Computed values

formula; space group; case; method; remark; result
ordered PtIn1.5Al0.5; Cmmm, no. 65; -; PET-OMat-S (machine-learned potential); -; cell volume per atom 21.3 Å³ per atom
ordered Zr0.5Ti0.5Se2; P2/m, no. 10; neutral Se vacancy (next to 2 Ti and 1 Zr), biaxially strained by +2.4% in the (100) plane, cell of 24 atoms; PBE+D3(BJ); -; DOS within ~0.4 eV of EF 0.374 states/eV per atom
HfO4Sn; Cmmm, no. 65; -; HSE06@PBE; -; "calculated max. energy gap near EF 4.179 eV; calculated energy of the lowest unoccupied state relative to the highest occupied state 4.179 eV"
GeSiTi; Fdd2, no. 43; -; DFT-PBEsol; -; calculated VBM–CBM gap 0.00 eV
PdSSe; Pca2_1, no. 29; -; optB88-vdW; doubtful: it includes the strain energy of another functional's geometry; ΔHf -0.25 eV atom⁻¹
MnP-type PtSi; -; (001) slab, film thickness 9.0 Å; DFT-PBE; -; specific surface energy 1.45 J m-2
purple plague (Al2Au); -; (111) slab, film thickness 3.5 Å; MS2; -; DOS within ~0.2 eV of EF 0.384 states/eV per atom
ZrTiO4; Pmma; (100) surface, 9.7 Å film; DFT-PBEsol; -; specific surface energy 0.86 J m-2
Pb3ZrTi2O9; Pm; Sr substituting for Pb (8-fold site), 1 in 6; DFT-PBEsol; -; "unit-cell edge length a 5.793 Å; b-axis length 3.961 Å; lattice parameter c 8.902 Å; average bond length at the dopant site (8 nearest neighbors) 2.668 Å; ΔV_atom/V_atom -0.956 %"
In3P2Sb; P3m1, no. 156; (11-20) slab, film thickness 8.7 Å; DFT-HSE06; -; calculated minimum direct energy gap 1.544 eV
Cl4MnNa2; Pbam, no. 55; neutral Cl vacancy (5-fold site), calculated in a cell of 28 atoms; DFT-PBEsol; -; "cell spin magnetic moment 19 Bohr magnetons; maximum local spin moment 4.171 Bohr magnetons"
MgZnO2; P4/mmm; (110) surface, 8.6 Å film; DFT-PBE; -; "mean NN distance 2.135 Å; film thickness (nucleus to nucleus) 6.579 Å; minimum atomic pair distance r_min 2.110 Å"